Calculated properties

[DFT-r2SCAN] Hf2CoB2 in P4/mbm: unscreened Drude ħω_p = 3.30 eV, lowest unscreened intraband plasma energy over electric-field directions = 3.23 eV, lowest plasmon frequency = 20.05 eV, solar-weighted absorptance of an optically thick sample = 51 %, T_vis of a 10 nm film = 27 %, hyperbolic bandwidth = 0.00 eV
[r2SCAN+rVV10] TlMn3S6 in P-3m1: unscreened Drude ħω_p = 2.46 eV, lowest unscreened intraband plasma energy over electric-field directions = 1.32 eV, lowest plasmon frequency = 6.85 eV, solar-weighted absorptance of an optically thick sample = 57 %, T_vis of a 10 nm film = 36 %, hyperbolic bandwidth = 0.00 eV
[r2SCAN+rVV10] Bi2Pd2Sr in P4/nmm, no. 129: unscreened Drude ħω_p = 3.98 eV, lowest unscreened intraband plasma energy over electric-field directions = 2.31 eV, lowest plasmon frequency = 10.89 eV, −ε_1/ε_2 at 633 nm = 0.92, solar-weighted absorptance of an optically thick sample = 40 %, T_vis of a 10 nm film = 56 %
[DFT-r2SCAN] Al2Au8Pd in C2/m, no. 12: unscreened Drude ħω_p = 6.71 eV, lowest unscreened intraband plasma energy over electric-field directions = 6.08 eV, −ε_1/ε_2 at 633 nm = 1.0, solar-weighted absorptance of an optically thick sample = 26 %, T_vis of a 10 nm film = 35 %, hyperbolic bandwidth = 0.00 eV
[DFT-r2SCAN] Hf2SnZr in P4/mmm, no. 123: unscreened Drude ħω_p = 3.81 eV, lowest unscreened intraband plasma energy over electric-field directions = 3.74 eV, lowest plasmon frequency = 17.04 eV, −ε_1/ε_2 at 633 nm = 0.44, solar-weighted absorptance of an optically thick sample = 40 %, T_vis of a 10 nm film = 31 %
[DFT-r2SCAN] CuFePt2 in Pmmm, no. 47: unscreened Drude ħω_p = 6.52 eV, lowest unscreened intraband plasma energy over electric-field directions = 5.83 eV, −ε_1/ε_2 at 633 nm = 0.11, solar-weighted absorptance of an optically thick sample = 35 %, T_vis of a 10 nm film = 15 %, hyperbolic bandwidth = 0.00 eV
[DFT-r2SCAN] CuGa3Zr2 in Cm, no. 8: unscreened Drude ħω_p = 3.28 eV, lowest unscreened intraband plasma energy over electric-field directions = 2.62 eV, lowest plasmon frequency = 16.10 eV, solar-weighted absorptance of an optically thick sample = 48 %, T_vis of a 10 nm film = 24 %, hyperbolic bandwidth = 0.00 eV
[DFT-r2SCAN] InMg2Pd4Sb in R-3m, no. 166: unscreened Drude ħω_p = 6.37 eV, lowest unscreened intraband plasma energy over electric-field directions = 5.98 eV, lowest plasmon frequency = 14.12 eV, −ε_1/ε_2 at 633 nm = 1.1, solar-weighted absorptance of an optically thick sample = 34 %, T_vis of a 10 nm film = 58 %
[DFT-r2SCAN] Ag5Au4In in C2/m, no. 12: unscreened Drude ħω_p = 7.54 eV, lowest unscreened intraband plasma energy over electric-field directions = 6.95 eV, −ε_1/ε_2 at 633 nm = 2.8, solar-weighted absorptance of an optically thick sample = 17 %, T_vis of a 10 nm film = 45 %, hyperbolic bandwidth = 0.00 eV
[DFT-r2SCAN] Au6GeMg in I4/mmm, no. 139: unscreened Drude ħω_p = 6.30 eV, lowest unscreened intraband plasma energy over electric-field directions = 5.57 eV, −ε_1/ε_2 at 633 nm = 0.75, solar-weighted absorptance of an optically thick sample = 29 %, T_vis of a 10 nm film = 27 %, hyperbolic bandwidth = 0.00 eV
[DFT-r2SCAN] ScPdZn in P-62m: unscreened Drude ħω_p = 3.56 eV, lowest unscreened intraband plasma energy over electric-field directions = 3.25 eV, lowest plasmon frequency = 11.92 eV, −ε_1/ε_2 at 633 nm = 0.46, solar-weighted absorptance of an optically thick sample = 37 %, T_vis of a 10 nm film = 30 %
[r2SCAN+rVV10] GeSb4Se3Y8 in R-3m, no. 166: unscreened Drude ħω_p = 3.48 eV, lowest plasmon frequency = 15.54 eV, solar-weighted absorptance of an optically thick sample = 63 %, T_vis of a 10 nm film = 44 %, hyperbolic bandwidth = 0.00 eV, average interband ε₂ between 800 and 2500 nm = 5.0
[DFT-r2SCAN] GeRh2Sb in Pmc21, no. 26: unscreened Drude ħω_p = 3.60 eV, lowest unscreened intraband plasma energy over electric-field directions = 2.62 eV, lowest plasmon frequency = 19.69 eV, solar-weighted absorptance of an optically thick sample = 50 %, T_vis of a 10 nm film = 20 %, hyperbolic bandwidth = 0.10 eV
[DFT-r2SCAN] HfMnRh2 in Fm-3m: unscreened Drude ħω_p = 3.63 eV, lowest plasmon frequency = 13.73 eV, solar-weighted absorptance of an optically thick sample = 46 %, T_vis of a 10 nm film = 30 %, average interband ε₂ between 800 and 2500 nm = 37
[DFT-r2SCAN] CuMg4Ni3 in P4/mmm, no. 123: unscreened Drude ħω_p = 6.00 eV, lowest unscreened intraband plasma energy over electric-field directions = 5.64 eV, lowest plasmon frequency = 14.08 eV, −ε_1/ε_2 at 633 nm = 0.46, solar-weighted absorptance of an optically thick sample = 31 %, T_vis of a 10 nm film = 31 %
[DFT-r2SCAN] NiSiZr in P21/m, no. 11: unscreened Drude ħω_p = 1.62 eV, lowest unscreened intraband plasma energy over electric-field directions = 1.07 eV, lowest plasmon frequency = 18.24 eV, solar-weighted absorptance of an optically thick sample = 47 %, T_vis of a 10 nm film = 23 %, hyperbolic bandwidth = 0.00 eV
[DFT-r2SCAN] LaMgNi2Zn2 in P-3m1: unscreened Drude ħω_p = 4.20 eV, lowest unscreened intraband plasma energy over electric-field directions = 3.16 eV, lowest plasmon frequency = 12.48 eV, −ε_1/ε_2 at 633 nm = 0.56, solar-weighted absorptance of an optically thick sample = 35 %, T_vis of a 10 nm film = 29 %
[DFT-r2SCAN] TiNb2C3 in C2/m: unscreened Drude ħω_p = 5.80 eV, lowest unscreened intraband plasma energy over electric-field directions = 5.45 eV, lowest plasmon frequency = 23.41 eV, solar-weighted absorptance of an optically thick sample = 45 %, T_vis of a 10 nm film = 43 %, hyperbolic bandwidth = 0.00 eV
[DFT-r2SCAN] AuCa2NZn in P21/m, no. 11: unscreened Drude ħω_p = 3.40 eV, lowest unscreened intraband plasma energy over electric-field directions = 1.62 eV, lowest plasmon frequency = 9.89 eV, solar-weighted absorptance of an optically thick sample = 55 %, T_vis of a 10 nm film = 47 %, hyperbolic bandwidth = 0.24 eV
[DFT-r2SCAN] SrPdAuIn2 in P4/nmm: unscreened Drude ħω_p = 4.89 eV, lowest unscreened intraband plasma energy over electric-field directions = 3.65 eV, lowest plasmon frequency = 10.77 eV, −ε_1/ε_2 at 633 nm = 0.97, solar-weighted absorptance of an optically thick sample = 30 %, T_vis of a 10 nm film = 36 %
[DFT-r2SCAN] Co4GaLa in P-6m2, no. 187: unscreened Drude ħω_p = 3.93 eV, lowest unscreened intraband plasma energy over electric-field directions = 3.37 eV, lowest plasmon frequency = 13.77 eV, −ε_1/ε_2 at 633 nm = 0.28, solar-weighted absorptance of an optically thick sample = 37 %, T_vis of a 10 nm film = 26 %
[DFT-r2SCAN] RhTi2 in Cmcm, no. 63: unscreened Drude ħω_p = 3.88 eV, lowest unscreened intraband plasma energy over electric-field directions = 2.75 eV, lowest plasmon frequency = 9.91 eV, −ε_1/ε_2 at 633 nm = 0.23, solar-weighted absorptance of an optically thick sample = 39 %, T_vis of a 10 nm film = 22 %
[DFT-r2SCAN] YIrGaAl4 in P4/mmm: unscreened Drude ħω_p = 4.63 eV, lowest unscreened intraband plasma energy over electric-field directions = 3.20 eV, lowest plasmon frequency = 16.31 eV, solar-weighted absorptance of an optically thick sample = 45 %, T_vis of a 10 nm film = 25 %, hyperbolic bandwidth = 0.00 eV
[DFT-r2SCAN] TiFeNiIr in Pmmm: unscreened Drude ħω_p = 4.61 eV, lowest unscreened intraband plasma energy over electric-field directions = 4.27 eV, lowest plasmon frequency = 13.15 eV, solar-weighted absorptance of an optically thick sample = 39 %, T_vis of a 10 nm film = 8 %, hyperbolic bandwidth = 0.00 eV